Within r2SCAN+U, ferric orthophosphate (FePO4) (#63) is found to have a mass density of 3.85 g/cc. In experiments on it, the density is 3.86 g/cm³ (ε, orthorhombic, CrVO4 type, 298 K, average of several determinations, X-ray crystal structure).